First-principles data

According to r²SCAN, ZrNiRhSi2 [I-4m2] has a Bader volume averaged over Zr sites of 14.0 Å3, a Bader volume averaged over Ni sites of 12.4 Å3, a Bader volume averaged over Rh sites of 18.2 Å3 and a Bader volume averaged over Si sites of 13.7 Å3.
According to r²SCAN, SrLa8 [I4/mmm, No. 139] has a Bader volume averaged over Sr sites of 26.2 Å3 and a Bader volume averaged over La sites of 40.2 Å3.
At the r²SCAN+rVV10 level, FeAuTe4 [C2/m, No. 12] shows a Bader volume averaged over Fe sites of 12.9 Å3, a Bader volume averaged over Au sites of 22.6 Å3 and a Bader volume averaged over Te sites of 29.4 Å3.
According to r²SCAN, SrIrGa [C2/m] has a Bader volume averaged over Sr sites of 19.3 Å3, a Bader volume averaged over Ir sites of 28.0 Å3 and a Bader volume averaged over Ga sites of 21.1 Å3.
According to r²SCAN, EuZn [Pm-3m] has a Bader volume averaged over Eu sites of 22.5 Å3 and a Bader volume averaged over Zn sites of 28.9 Å3.
According to r²SCAN, B2 HfPt has a Bader volume averaged over Hf sites of 13.0 Å3 and a Bader volume averaged over Pt sites of 23.4 Å3.
At the r²SCAN level, Ca4IrGa12 [Im-3m, No. 229] shows a Bader volume averaged over Ca sites of 13.2 Å3, a Bader volume averaged over Ir sites of 25.3 Å3 and a Bader volume averaged over Ga sites of 20.6 Å3.
At the r²SCAN level, CaY2Al6 [P6/mmm, No. 191] shows a Bader volume averaged over Ca sites of 13.9 Å3, a Bader volume averaged over Y sites of 17.0 Å3 and a Bader volume averaged over Al sites of 24.2 Å3.
According to r²SCAN+rVV10, K3TeI7 [Cm, No. 8] has a Bader volume averaged over K sites of 23.8 Å3, a Bader volume averaged over Te sites of 24.6 Å3 and a Bader volume averaged over I sites of 52.8 Å3.
According to r²SCAN, Y2Fe6Ge3 [P-62m, No. 189] has a Bader volume averaged over Y sites of 15.1 Å3, a Bader volume averaged over Fe sites of 13.8 Å3 and a Bader volume averaged over Ge sites of 21.5 Å3.
According to r²SCAN, Ni3Pt2Ga2 [C2/m] has a Bader volume averaged over Ni sites of 10.9 Å3, a Bader volume averaged over Pt sites of 18.3 Å3 and a Bader volume averaged over Ga sites of 10.9 Å3.
At the r²SCAN level, KZrSnF7 [Pmna, No. 53] shows a Bader volume averaged over K sites of 20.7 Å3, a Bader volume averaged over Zr sites of 9.3 Å3, a Bader volume averaged over Sn sites of 23.4 Å3 and a Bader volume averaged over F sites of 14.4 Å3.
According to r²SCAN+rVV10, C9H9BrN2O4 [P-1, No. 2] has a Bader volume averaged over C sites of 9.0 Å3, a Bader volume averaged over H sites of 4.0 Å3, a Bader volume averaged over O sites of 16.6 Å3, a Bader volume averaged over N sites of 14.6 Å3 and a Bader volume averaged over Br sites of 36.7 Å3.
According to r²SCAN+rVV10, K2PbTh2Te6 [C2/m, No. 12] has a Bader volume averaged over K sites of 22.9 Å3, a Bader volume averaged over Pb sites of 28.0 Å3, a Bader volume averaged over Th sites of 24.1 Å3 and a Bader volume averaged over Te sites of 51.9 Å3.
According to r²SCAN, AuRu2O3F6 [Cm, No. 8] has a Bader volume averaged over Au sites of 22.6 Å3, a Bader volume averaged over Ru sites of 9.8 Å3, a Bader volume averaged over O sites of 13.7 Å3 and a Bader volume averaged over F sites of 14.2 Å3.
At the r²SCAN level, Ti3Zn4 [P63/m, No. 176] shows a Bader volume averaged over Ti sites of 12.9 Å3 and a Bader volume averaged over Zn sites of 17.3 Å3.